| Compound | Symmetry | Method | Result | experiment |
|---|---|---|---|---|
| cubic Cs3AsO3 | P213, #198 | r2SCAN+rVV10 | volumetric mass density 4.91 g cm⁻³; energy above the convex hull of competing phases -33 meV per atom; cohesion energy 3.74 eV/atom | - |
| orthorhombic GeNb2Mo4S12 | Pnnm, #58 | r²SCAN | volumetric mass density 4.58 g cm⁻³; energy above the convex hull of competing phases 20 meV per atom; cohesion energy 4.92 eV/atom | - |
| Mg3Sc4N6 | R-3m | r²SCAN | volumetric mass density 3.68 g cm⁻³; energy above the convex hull of competing phases 199 meV per atom; cohesion energy 5.34 eV/atom | - |
| tetragonal Ba2LaTh2Sb3S2 | I4/mmm, #139 | r2SCAN+rVV10 | volumetric mass density 6.70 g cm⁻³; energy above the convex hull of competing phases 34 meV per atom; cohesion energy 5.29 eV/atom; density of states at the Fermi level 0.39 per eV per atom | - |
| tetragonal MoFe3Pt4 | P4/mmm, #123 | r²SCAN | volumetric mass density 15.24 g cm⁻³; energy above the convex hull of competing phases 52 meV per atom; cohesion energy 5.58 eV/atom; density of states at the Fermi level 0.48 per eV per atom | - |
| Cu3ZnTi24Se48I | Pm | r2SCAN+rVV10 | volumetric mass density 4.85 g cm⁻³; energy above the convex hull of competing phases 34 meV per atom; cohesion energy 4.62 eV/atom; density of states at the Fermi level 0.37 per eV per atom | - |
| orthorhombic Zr3Si4Se | Pmmn, #59 | r²SCAN | volumetric mass density 5.45 g cm⁻³; energy above the convex hull of competing phases 9 meV per atom; cohesion energy 5.72 eV/atom; density of states at the Fermi level 0.28 per eV per atom | - |
| Ni8Pt | I4/mmm | r²SCAN | volumetric mass density 11.02 g cm⁻³; energy above the convex hull of competing phases 8 meV per atom; cohesion energy 4.78 eV/atom; density of states at the Fermi level 1.18 per eV per atom | - |
| Sc5As2 | Cmcm | r²SCAN | volumetric mass density 4.34 g cm⁻³; energy above the convex hull of competing phases 43 meV per atom; cohesion energy 4.60 eV/atom; density of states at the Fermi level 0.90 per eV per atom | - |
| orthorhombic K4Tl2PbHg8CdS16 | F222, #22 | r²SCAN | volumetric mass density 5.51 g cm⁻³; energy above the convex hull of competing phases 31 meV per atom; cohesion energy 2.48 eV/atom | - |
| Os2Ga5Si | Pc | r²SCAN | volumetric mass density 9.02 g cm⁻³; energy above the convex hull of competing phases 93 meV per atom; cohesion energy 4.61 eV/atom; density of states at the Fermi level 0.37 per eV per atom | - |
| triclinic Ba3PdV4(PO4)8 | P1, #1 | r2SCAN+U | volumetric mass density 3.73 g cm⁻³; energy above the convex hull of competing phases 26 meV per atom | - |
| orthorhombic TiGe | Pnma, #62 | r²SCAN | volumetric mass density 6.27 g cm⁻³; energy above the convex hull of competing phases 36 meV per atom; cohesion energy 4.90 eV/atom; density of states at the Fermi level 0.22 per eV per atom | TiGe (orthorhombic, Pmm2): density = 5.86 g/cm³ |
| orthorhombic HfZnAsN | Pmmn, #59 | r²SCAN | volumetric mass density 7.96 g cm⁻³; cohesion energy 4.93 eV/atom | - |
| CaFe2O4-type strontium scandate | - | r²SCAN | volumetric mass density 4.60 g cm⁻³; energy above the convex hull of competing phases -42 meV per atom; cohesion energy 6.68 eV/atom | density = 4.59 g/cm³ |
| EuHg7Zn8Se8S8 | R3m | HSEsol | volumetric mass density 6.39 g cm⁻³; energy above the convex hull of competing phases 99 meV per atom | - |